Simulation summary

When Al substituting for Zn in Ti4AuZnC2 in P-6m2 (1 in 4) is calculated with GGA-PBEsol, the ΔE_sub is -0.6 eV.
We ran r²SCAN+D3(BJ) on Zn substituting for Ga in Ga2Se5 in I4/m (1 in 8) and found that its ΔE_sub is 1.1 eV.
When antimony replacing selenium (site 1 of 3) in TaW₃S₂Se₆ in P6̄m2, #187 (1 of 18 replaced) is calculated with rVV10, the ΔE_sub is 1.8 eV.
When Sb substituting for Al (6-fold site) in Cu2Al3 in P-3m1 (1 in 18) is calculated with r²SCAN (remark: doubtful), the ΔE_sub is 1.9 eV.
We ran optB88-vdW on titanium replacing zirconium in ZrPd₃Ge₂ in Pmc2₁, #26 (1 of 4 replaced) (remark: doubtful: it includes the strain energy of another functional's geometry) and found that its ΔE_sub is 0.6 eV.
When chlorine replacing oxygen in BaSr₃Sb₂O in I4mm, #107 (1 of 5 replaced) is calculated with mBEEF (remark: doubtful: it includes the strain energy of another functional's geometry), the ΔE_sub is 3.0 eV.
When scandium replacing titanium in Ti₃Ir₂Sn₃ in P6̄2m, #189 (1 of 9 replaced) is calculated with LDA (remark: doubtful: it includes the strain energy of another functional's geometry), the ΔE_sub is -0.5 eV.
When silicon replacing aluminum in H₆AlO₄I in C2/c, #15 (1 of 4 replaced) is calculated with GGA-PBEsol, the ΔE_sub is 4.1 eV.
We ran HSE on strontium replacing potassium in RbK₂I₃ in Immm, #71 (1 of 10 replaced) and found that its ΔE_sub is 1.3 eV.
We ran PET-OMat-S (machine-learned potential) on scandium replacing yttrium (next to 12 Cu, 1 Ga and 3 Y) in Y₃Cu₈Ga in Cm, #8 (1 of 9 replaced) and found that its ΔE_sub is 0.0 eV.
We ran rev-vdW-DF2 on sulfur replacing phosphorus in B₂NP in Pmc2₁, #26 (1 of 16 replaced) (remark: doubtful: it includes the strain energy of another functional's geometry) and found that its ΔE_sub is 1.4 eV.
We ran GGA-PBEsol on Mn substituting for V (12-fold site) in LaVOSe2 in C2/m (1 in 6) and found that its ΔE_sub is 0.8 eV.
When arsenic replacing antimony (next to 4 Ga and 2 Sb) in ordered In₀.₄Ga₀.₆Sb in F222, #22 (1 of 15 replaced) is calculated with PET-OMat-S (machine-learned potential), the ΔE_sub is 0.1 eV.
We ran r²SCAN on Ni substituting for Si in Ba3SiO5 in I4/mcm (1 in 4) and found that its ΔE_sub is 8.3 eV.
When oxygen replacing sulfur in CuAu-ordered CuAlS₂ (1 of 32 replaced) is calculated with r²SCAN, the ΔE_sub is -1.7 eV.
When Au substituting for Co in BaLa2Co in R3m (1 in 7) is calculated with r²SCAN, the ΔE_sub is -1.8 eV.